At the r2SCAN meta-GGA level, barium tritelluride [P-421m] (remark: signs depend on the cell's orientation) shows a NLO coefficient d14 of -51.7 pm/V.

At the r2SCAN meta-GGA level, samarium calcium oxyborate [Cm] (remark: signs depend on the cell's orientation) shows a NLO coefficient d12 of 1.82 pm/V, a NLO coefficient d32 of 1.23 pm/V, a NLO coefficient d13 of -1.11 pm/V, a NLO coefficient d33 of -0.80 pm/V, a NLO coefficient d31 of -0.45 pm/V and a NLO coefficient d11 of -0.43 pm/V.

According to r2SCAN meta-GGA, NaYMgWO6 [P21] (remark: signs depend on the cell's orientation) has a NLO coefficient d22 of 1.48 pm/V, a NLO coefficient d16 of -0.82 pm/V, a NLO coefficient d14 of 0.38 pm/V and a NLO coefficient d23 of 0.05 pm/V.

According to r2SCAN meta-GGA, C12A7 [I-4] (remark: signs depend on the cell's orientation) has a NLO coefficient d31 of 0.12 pm/V and a NLO coefficient d14 of -0.05 pm/V.

At the r2SCAN meta-GGA level, Pb4SeBr6 [Imm2] (remark: signs depend on the cell's orientation) shows a NLO coefficient d31 of 7.83 pm/V, a NLO coefficient d32 of 1.44 pm/V and a NLO coefficient d33 of 1.40 pm/V.

At the r2SCAN meta-GGA level, silver cyanide [R3m] (remark: signs depend on the cell's orientation) shows a NLO coefficient d33 of 0.95 pm/V, a NLO coefficient d31 of 0.82 pm/V and a NLO coefficient d22 of -0.59 pm/V.

According to r2SCAN meta-GGA, AlAg2BSe4 [I-4] (remark: signs depend on the cell's orientation) has a NLO coefficient d14 of 15.3 pm/V and a NLO coefficient d31 of -6.68 pm/V.

At the r2SCAN meta-GGA level, Ti2Ru3Sb2 [R3m] (remark: signs depend on the cell's orientation) shows a NLO coefficient d22 of 89.9 pm/V, a NLO coefficient d33 of 36.2 pm/V and a NLO coefficient d31 of -12.8 pm/V.

According to r2SCAN meta-GGA, C3H5NO2SZn [P212121] (remark: signs depend on the cell's orientation) has a NLO coefficient d14 of 0.49 pm/V.

At the r2SCAN meta-GGA level, Nb2Ba5O10 [Cmc21] (remark: signs depend on the cell's orientation) shows a NLO coefficient d32 of -1.72 pm/V, a NLO coefficient d31 of 1.51 pm/V and a NLO coefficient d33 of 0.24 pm/V.

According to r2SCAN meta-GGA, Al2CaSiO6 [C2] (remark: signs depend on the cell's orientation) has a NLO coefficient d22 of -0.49 pm/V, a NLO coefficient d23 of 0.34 pm/V, a NLO coefficient d16 of 0.03 pm/V and a NLO coefficient d14 of 0.02 pm/V.

According to r2SCAN meta-GGA, SrGe4O9 [P321] (remark: signs depend on the cell's orientation) has a NLO coefficient d11 of -0.15 pm/V.

According to r2SCAN meta-GGA, yttrium calcium oxyborate [Cm] (remark: signs depend on the cell's orientation) has a NLO coefficient d12 of 1.78 pm/V, a NLO coefficient d32 of 1.15 pm/V, a NLO coefficient d13 of -0.91 pm/V, a NLO coefficient d33 of -0.68 pm/V, a NLO coefficient d11 of -0.60 pm/V and a NLO coefficient d31 of -0.56 pm/V.

At the r2SCAN meta-GGA level, Bi2Rh2NbY [Pmn21] (remark: signs depend on the cell's orientation) shows a NLO coefficient d31 of 220 pm/V, a NLO coefficient d32 of -175 pm/V and a NLO coefficient d33 of -28.5 pm/V.

According to r2SCAN meta-GGA, Cd4SeS3 [Pmn21] (remark: signs depend on the cell's orientation) has a NLO coefficient d33 of -16.0 pm/V, a NLO coefficient d32 of 7.93 pm/V and a NLO coefficient d31 of 7.89 pm/V.

According to r2SCAN meta-GGA, lithium calcium phosphate [P31c] (remark: signs depend on the cell's orientation) has a NLO coefficient d11 of 0.66 pm/V, a NLO coefficient d33 of -0.04 pm/V and a NLO coefficient d31 of 0.00 pm/V.